First-principles data

| Compound | Symmetry | System | Functional | Result |
|---|---|---|---|---|
| NiRhPdGa | F-43m | +2% biaxial strain in the (001) plane | LDA | DOS near E<sub>F</sub> (about ±0.2 eV) 1.183 states/eV per atom; average electron speed at the Fermi level 1.670 10⁵ m/s; spin polarisation near the Fermi level -50.39 %; maximum local spin moment 0.470 μ_B; elastic strain energy 3.564 meV/atom; average in-plane stress (tensile positive) 2.386 GPa |
| In2CuCrS4 | Amm2 | - | PBEsol+SOC | DOS near E<sub>F</sub> (about ±0.2 eV) 0.257 states/eV per atom; maximum local spin moment 3.733 μ_B; largest magnitude of the atomic orbital moment μ<sub>L</sub> 0.015 μ_B |